Calculations on a bilayer with SnO on top of MoSi2N4 with r²SCAN+rVV10 with HSE06 band edges yield an electron barrier from the lower sheet into the upper of 1.48 eV.

With r²SCAN+rVV10 with HSE06 band edges, we obtain for WSe2 on GaS an electron barrier from the lower sheet into the upper of 0.00369 eV.

Calculations on a bilayer with SnS2 on top of MoO3 with r²SCAN+rVV10 with HSE06 band edges yield an electron barrier from the lower sheet into the upper of 1.47 eV.

Calculations on a bilayer with WSe2 on top of PtTeSe with r²SCAN+rVV10 with HSE06 band edges yield an electron barrier from the lower sheet into the upper of 0.921 eV.

Calculations on a bilayer with CdI2 on top of HfSe2 with r²SCAN+rVV10 with HSE06 band edges yield an electron barrier from the lower sheet into the upper of 1.19 eV.

With r²SCAN+rVV10 with HSE06 band edges, we obtain for a bilayer with MgPSe3 on top of WSe2 an electron barrier from the lower sheet into the upper of -0.0533 eV.

With r²SCAN+rVV10 with HSE06 band edges, we obtain for a bilayer with MgBr2 on top of Mo0.75W0.25Te2 an electron barrier from the lower sheet into the upper of 1.47 eV.

With r²SCAN+rVV10 with HSE06 band edges, we obtain for In2Se3-tet on PtSeS an electron barrier from the lower sheet into the upper of 0.554 eV.